RPBE+U gives a sheet of Sr2FeO2I2 a density of states within about 0.2 eV of the Fermi level of 0.189 states/eV per atom, a spin polarisation near the Fermi level of -80.34 % and a largest spin moment on one atom of 3.672 μB.